First-principles data

[DFT (r2SCAN)] Ca₃Ir₄Sn₄ (001) surface (#217), 8.0 Å thick: DOS within ~0.2 eV of EF = 0.689 states/eV per atom
[DFT (r2SCAN)] Ti2RuNiSb2 (I-42d): lattice parameter along the a axis = 6.019 Å, lattice parameter c = 12.00 Å, theoretical density = 7.622 g cm⁻³, avg. NN distance rNN = 2.575 Å, minimum interatomic distance = 2.562 Å
[PET-OMAD-S (machine-learned potential)] Hf₅ZrC₂P₂ (#38): ΔHf = -1.11 eV atom⁻¹
[HSEsol] TaW (#2): DOS within ~0.4 eV of EF = 0.604 states/eV per atom